According to transition-state theory on optB88-vdW//r2SCAN+rVV10 (no better than guessing on published processes), the initial uptake of Mo(C6H6)2 after the inhibitor bis(dimethylamino)dimethylsilane (100 Pa; a full layer wherever it stays) on bare W(110) versus amorphous Si3N4 with 4.3 NH2 and 4.3 NH per nm² (precursor at 10 Pa) (remark: r2SCAN+rVV10 missed its lab check on sticking probabilities; first steps on ideal surfaces, not a film's selectivity; one patch of a glass that a learned potential made; the limits are for a further step that takes 1 s or no time; the slab has a lower form; this approach missed its lab check on selectivity; uptake on Si3N4 may be too low; uptake on W(110) is rough) has a lower limit of log_10[R_uptake(W(110))/R_uptake(Si3N4)] at 150 °C of 7.3, a lower limit of log_10[R_uptake(W(110))/R_uptake(Si3N4)] at 250 °C of 6.0, a lower limit of log_10[R_uptake(W(110))/R_uptake(Si3N4)] at 350 °C of 5.1, an upper limit of log10(R_W(110)/R_Si3N4) for uptake at 150 °C of 9.9, an upper limit of log10(R_W(110)/R_Si3N4) for uptake at 250 °C of 7.9 and an upper limit of log10(R_W(110)/R_Si3N4) for uptake at 350 °C of 6.6.